Task: estimate the DFT (r2SCAN) result for CuGe₂As₃ (space group Cc).
Answer: E_form -0.07 eV atom⁻¹

Q: What does r2SCAN+rVV10 give for V2Au3P3 (space group P-6m2)?
A: The E_form is -0.34 eV atom⁻¹.

Q: What does DFT (r2SCAN) give for GaNbO₂ (space group P6₃/mmc)?
A: The E_form is -2.02 eV atom⁻¹.

Task: estimate the r2SCAN+rVV10 result for InGaSb₄ (space group R3m).
Answer: E_form -0.06 eV atom⁻¹

Task: estimate the r2SCAN+U result for CsVF₃ (space group P6₃/mmc).
Answer: E_form -3.02 eV atom⁻¹

Q: What does r2SCAN+rVV10 give for FeP3N6 (space group P42/nmc)?
A: The E_form is -0.43 eV atom⁻¹.

Q: What does r2SCAN+rVV10 give for Pd5As3 (space group Imm2)?
A: The E_form is -0.35 eV atom⁻¹.

Q: What does DFT (r2SCAN) give for Th₄Pt₃AuCdBi (space group Pm)?
A: The E_form is -1.04 eV atom⁻¹.

Task: estimate the r2SCAN+rVV10 result for Ru3V2O10 (space group P42/mnm).
Answer: E_form -1.79 eV atom⁻¹

Task: estimate the DFT (r2SCAN) result for CaLa₃Mg₅ (space group P6̄m2).
Answer: E_form -0.09 eV atom⁻¹

Q: What does r2SCAN+rVV10 give for vanadium monotelluride (space group R3̄m)?
A: The E_form is -0.50 eV atom⁻¹.

Task: estimate the DFT (r2SCAN) result for Sc₆MnNi (space group Imm2) (without spin polarization).
Answer: E_form 0.04 eV atom⁻¹